Simulation summary

When the initial uptake of (diisopropylamino)silane with no inhibitor on bare tungsten(110) versus amorphous SiO₂, OH coverage 4.1 nm⁻² (precursor at 10 Pa) is calculated with transition-state theory on optB88-vdW//r2SCAN+rVV10 (no better than guessing on published processes) (remark: r2SCAN+rVV10 missed its lab check on sticking probabilities; first steps on ideal surfaces, not a film's selectivity; one patch of a glass that a learned potential made; the reference surface relaxed to a lower form; the slab has a lower form; this approach missed its lab check on selectivity; uptake on W(110) may be too high), the log10(R_W(110)/R_SiO₂) for uptake at 150 °C is 0.0, the log10(R_W(110)/R_SiO₂) for uptake at 250 °C is 0.0 and the log10(R_W(110)/R_SiO₂) for uptake at 350 °C is 0.1.